First-principles data

Task: estimate the PBEsol result for the $\mathrm{Br_{Se}}$ defect in Pt$_{3}$Bi$_{2}$Se$_{2}$ in I2$_{1}$3 (1 in 8).
Answer: density of states within about 0.4 eV of the Fermi level 0.270 states/eV per atom